First-principles data

## Be8CoIrAl2 in P-4m2
DFT-PBEsol results
directionally averaged hole effective mass (harmonic mean): 0.317 m₀

## Cd4ZnHgSe5Te in Cm, +3% uniaxial strain along [001]
Stillinger-Weber (force field) results
E(ε) − E(0): 5.203 meV/atom
stress along the uniaxial loading direction (positive for tension): 2.005 GPa